DFT results

[HSE06] alpha-Al2O3 (R-3c), interstitial Ir, charge +2, spin 1/2, about Ci symmetry, nucleus: O with 4 Al at 1.85 to 1.99 Å, 4.68 Å from the atom with the most spin, mean of 2 alike: principal component of A(¹⁷O) with the smallest absolute value = -4.19 MHz, ¹⁷O principal hyperfine coupling constant (middle by magnitude) = -4.20 MHz, ¹⁷O HFC principal value Aii (greatest in magnitude) = -6.90 MHz, core-polarization contribution to the ¹⁷O isotropic hyperfine coupling constant = 0.54 MHz
[HSE06] monoclinic HfO2 (P21/c), Al on Hf's site next to Ta on Hf's site, charge +1, spin 1/2, about C1 symmetry, nucleus: O with 1 Al at 2.08 Å and 2 Hf at 2.28 to 2.31 Å, with the most spin (remark: a lower, rearranged state exists): principal component of A(¹⁷O) with the smallest absolute value = 76.9 MHz, ¹⁷O principal hyperfine coupling constant (middle by magnitude) = 77.8 MHz, ¹⁷O HFC principal value Aii (greatest in magnitude) = -306 MHz, core-polarization contribution to the ¹⁷O isotropic hyperfine coupling constant = 109 MHz
[HSE06] cubic Y2O3 (Ia-3), N on O's site next to N on O's site, charge +2, spin 1, about C2 symmetry, nucleus: O with 4 Y at 2.28 to 2.32 Å, 2.92 Å from the atom with the most spin, mean of 2 alike: principal component of A(¹⁷O) with the smallest absolute value = -0.76 MHz, ¹⁷O principal hyperfine coupling constant (middle by magnitude) = -0.79 MHz, ¹⁷O HFC principal value Aii (greatest in magnitude) = -4.94 MHz, core-polarization contribution to the ¹⁷O isotropic hyperfine coupling constant = 0.96 MHz
[HSE06] baddeleyite (ZrO2), vacancy-silicon pair (V(O)–Si(Zr)), charge -1, spin 1/2, on the O site with 3 Zr at a mean 2.09 Å, about C1 symmetry, nucleus: O with 1 Si at 1.69 Å and 2 Zr at 2.10 to 2.22 Å, 1.69 Å from the atom with the most spin: principal component of A(¹⁷O) with the smallest absolute value = -20.4 MHz, ¹⁷O principal hyperfine coupling constant (middle by magnitude) = -21.9 MHz, ¹⁷O HFC principal value Aii (greatest in magnitude) = -39.5 MHz, core-polarization contribution to the ¹⁷O isotropic hyperfine coupling constant = 3.80 MHz